First-principles data

When TiTa15Pt16Ga16 (I-43m) is calculated with PBEsol, the theoretical density is 13.51 g cm⁻³ and the density of states at the Fermi level is 0.29 per eV per atom.
We ran r2SCAN on CaAu8Al4(310) (I4/mmm, No. 139) and found that its vacuum work function is 4.43 eV.
We ran RPBE on the (001) surface of Ta12SnSe3 (P4mm) (slab: large) (remark: relaxed again to a c axis 22% longer than its try's) and found that its DFT-RPBE adsorption energy E_ads of H is 0.07 eV, its DFT-RPBE adsorption energy E_ads of N is -0.38 eV and its difference in energy of adsorption (H minus N) at the GGA-RPBE level is 0.45 eV.
When Mg2Ni3Ga(10-11) (R-3m, No. 166) (ISPIN = 1) is calculated with r2SCAN, the surface energy per unit area is 1.70 J/m^2.